Computed values

Formula; Symmetry; System; Theory; Remark; Result
CuNSn2Zr; P4/mmm; -; DFT-HSE06; doubtful; density of states within about 0.2 eV of the Fermi level 0.353 states/eV per atom
C4Ca3Ir; C2/m; -; DFT-HSE06; -; "density of states within about 0.2 eV of the Fermi level 0.174 states/eV per atom; shear modulus (Hill average) 32.27 GPa; Young's modulus (Hill average) 84.02 GPa; Poisson's ratio (Hill average) 0.302; longitudinal speed of sound in a polycrystal 4.961 km/s; transverse speed of sound in a polycrystal 2.644 km/s"
CsCl-type MgRh; Pm-3m; -; DFT (LDA); doubtful: the average over energy may be far from the value at the Fermi level itself, and can even change the other way; density of states within about 0.2 eV of the Fermi level 0.676 states/eV per atom
HfMoNi6; P-6m2; -; DFT (LDA); -; density of states within about 0.2 eV of the Fermi level 0.737 states/eV per atom
AsCdPPb; R3m; -; DFT-r2SCAN; -; density of states within about 0.2 eV of the Fermi level 0.124 states/eV per atom
Ni2Sc3Zn; P4/mmm; -; rMS-RPBEl; -; density of states within about 0.2 eV of the Fermi level 0.687 states/eV per atom
HfTi2IrAu2Al3; Amm2; -; DFT-r2SCAN; -; density of states within about 0.2 eV of the Fermi level 0.567 states/eV per atom
Nb3MoCN2; Immm; -; DFT-PBEsol; -; "density of states within about 0.2 eV of the Fermi level 0.400 states/eV per atom; shear modulus (Hill average) 173.1 GPa; Young's modulus (Hill average) 436.2 GPa; Poisson's ratio (Hill average) 0.260; longitudinal speed of sound in a polycrystal 7.918 km/s; transverse speed of sound in a polycrystal 4.511 km/s"
AsIn3NSb; P3m1; -; TM; -; density of states within about 0.2 eV of the Fermi level 0.171 states/eV per atom
CdI2-type palladium ditelluride; -; uniaxially strained by -1.5% along [0001]; DFT-PBEsol; -; "density of states within about 0.2 eV of the Fermi level 0.488 states/eV per atom; mean Fermi velocity 6.689 10⁵ m/s; energy relative to the unstrained cell 0.987 meV/atom; uniaxial stress, positive in tension -0.838 GPa"
PtZn2Si; P63/mmc; -; BEEF-vdW; -; density of states within about 0.2 eV of the Fermi level 0.242 states/eV per atom
In2Rh2Sn; P-3m1; under biaxial strain of +3% in the (0001) plane; HSEsol; -; "density of states within about 0.2 eV of the Fermi level 0.362 states/eV per atom; energy relative to the unstrained cell 27.03 meV/atom; mean in-plane stress, positive in tension 7.495 GPa"
NiP2Ta; P63/mmc; -; DFT-r2SCAN; -; density of states within about 0.2 eV of the Fermi level 0.394 states/eV per atom
Ga3SiSr; I4mm; -; LAK; doubtful; density of states within about 0.2 eV of the Fermi level 0.209 states/eV per atom
LaGaSi; P-6m2; -; r2SCAN-L; -; "density of states within about 0.2 eV of the Fermi level 0.310 states/eV per atom; mean Fermi velocity 4.505 10⁵ m/s"
Al3AuRu2; P4/mmm; lattice parameters set to Ru2CuAl3 values; WC; -; density of states within about 0.2 eV of the Fermi level 0.236 states/eV per atom
Co2LaN2Sr; P-4m2; lattice parameters set to SrLaRh2N2 values; DFT-HSE06; -; "density of states within about 0.2 eV of the Fermi level 0.242 states/eV per atom; spin polarisation near the Fermi level -82.98 %; largest spin moment on one atom 1.968 μB"
Fe4HfPd; F-43m; [110], [001] shear strain component = +6.75%; DFT-HSE06; -; "density of states within about 0.2 eV of the Fermi level 0.494 states/eV per atom; spin polarisation near the Fermi level -23.79 %; largest spin moment on one atom 3.111 μB; energy relative to the unstrained cell 16.64 meV/atom; shear stress 5.315 GPa"
AlCuInZr; Pmmm; -; DFT-r2SCAN; -; "density of states within about 0.2 eV of the Fermi level 0.332 states/eV per atom; mean Fermi velocity 6.175 10⁵ m/s; Drude plasma energy (mean over directions) 4.716 eV; resistivity times mean free path, ρλ (mean over directions) 16.23 10⁻¹⁶ Ω m²"
CaGaPt2Sr; Imm2; (010) in-plane biaxial strain of -1.5%, no out-of-plane cell relaxation; DFT-r2SCAN; -; "density of states within about 0.2 eV of the Fermi level 0.355 states/eV per atom; energy relative to the unstrained cell 6.098 meV/atom; mean in-plane stress, positive in tension -2.944 GPa"
Ag4GaInLi2; Cmmm; lattice parameters set to Ag4Zn2InGa values; DFT-PBEsol; -; density of states within about 0.2 eV of the Fermi level 0.306 states/eV per atom
VB2 (vanadium diboride); R-3m; uniaxial [0001] strain of +1.6%, laterally clamped; vdW-DF3-opt1; -; density of states within about 0.2 eV of the Fermi level 0.206 states/eV per atom
AlPt3Zr2; R-3m; -; DFT-r2SCAN; -; "density of states within about 0.2 eV of the Fermi level 1.005 states/eV per atom; Drude plasma energy (mean over directions) 3.390 eV; Drude plasma energy (in the basal plane) 3.236 eV; Drude plasma energy (along c) 3.678 eV; resistivity times mean free path, ρλ (mean over directions) 13.20 10⁻¹⁶ Ω m²; resistivity times mean free path, ρλ (in the basal plane) 13.66 10⁻¹⁶ Ω m²"
Mg2PdPt; I4/mmm; -; DFT-PBEsol; -; "density of states within about 0.2 eV of the Fermi level 0.225 states/eV per atom; mean Fermi velocity 10.48 10⁵ m/s; shear modulus (Hill average) 50.47 GPa; Young's modulus (Hill average) 132.9 GPa; elastic constant C11 185.9 GPa; elastic constant C12 72.03 GPa"